| Crystal | Space group | System | Functional | Remark | Result | experimental value |
|---|---|---|---|---|---|---|
| tungsten disulphide (WS2) | P63/mmc | ε_biax = +2% in the (0001) plane, all other strains zero | GW (G₀W₀@PBEsol) | - | theoretical E_gap 1.3 eV | unstrained WS2 (2H, P63/mmc): band gap 1.3 eV (bulk) |
| Nb3MoS2Se6 | P3m1 | - | rev-vdW-DF2 | - | E_f -0.9 eV per atom | - |
| magnesium cobalt oxide (MgCoO2) | P3m1 | - | LDA | not the ground state | net spin moment 0.7 μB/atom | - |
| W3MoSe5Te3 | Pm | applied [010]–[001] shear of +5.4% | PBE+D3(BJ) | - | average nearest-neighbor distance ⟨dNN⟩ 2.576 Å; shortest Te–neighbor distance in the first coordination shell 2.695 Å; longest Te–neighbour distance in the first coordination sphere 2.713 Å | - |
| TaMo3As4 | Cmc21 | +6.75% shear strain between [001] and [010] | SCAN | - | density of states within about 0.4 eV of the Fermi energy 0.543 states/eV per atom | - |
| SbZn3 | Pm-3m | in the unit cell of TiZn3 | WC | - | theoretical E_gap 0.0 eV | - |
| lanthanum yttrium scandium oxide (LaYSc2O6) | Cm | - | SevenNet-0 (machine-learned potential) | - | average volume per atom 14 A^3/atom | - |
| Mo6Fe4Co2B | Fd-3m | - | PBE | - | E_f 0.0 eV per atom | - |
| magnesium iron arsenide (Mg3Fe3As4) | P-43m | - | PBE | not the ground state; doubtful: it includes the strain energy of another functional's geometry | E_f 0.0 eV per atom | - |
| TiSnS2Se2 | P3m1 | in the unit cell of HfSnS2Se2 | r2SCAN | doubtful | me* 0.38 m₀ | - |
| cadmium indium selenide (CdIn2Se4) | Aem2 | - | PBEsol | - | calculated density 5.533 g/cc; average nearest-neighbor distance ⟨dNN⟩ 2.591 Å; lattice parameter a 8.276 Å; cell parameter along the b axis 8.255 Å; c 11.56 Å | CdIn2Se4 (P-42m): density 5.54 g/cm³ (direct experimental density, not x-ray) |
| hafnium tin oxide (HfSnO4) | R-3m | pressurized to 2.5 GPa | PBEsol | - | lowest zone-centre optic mode frequency (negative when imaginary) 114.1 1/cm; one-third of the trace of the high-frequency dielectric tensor 5.384; n∞ (orientational average) 2.320; optical anisotropy Δn (ne − no) -0.052 | - |
| SrPbNb2O6 | P4/mmm | +1% biaxial strain in the (001) plane | PBE | - | lattice parameter a 4.109 Å; c 8.114 Å; calculated density 6.989 g/cc; average nearest-neighbor distance ⟨dNN⟩ 2.205 Å; shortest Pb–neighbor distance in the first coordination shell 2.906 Å; longest Pb–neighbour distance in the first coordination sphere 2.923 Å | - |
| copper indium aluminum oxide (Cu2InAlO4) | C2/m | - | vdW-DF-cx | doubtful | direction-averaged hole mass mh (harmonic mean) 3.211 m₀ | - |
| CrCo2Al | Fm-3m | +1.5% biaxial strain in the (111) plane, other dimensions held | PBEsol | - | average nearest-neighbor distance ⟨dNN⟩ 2.439 Å; shortest Co–neighbor distance in the first coordination shell 2.437 Å; longest Co–neighbour distance in the first coordination sphere 2.474 Å | - |
| H2CdO2 | P3m1 | - | LDA | - | energy difference ΔE with respect to the P-3m1 phase 194.3 meV per atom | - |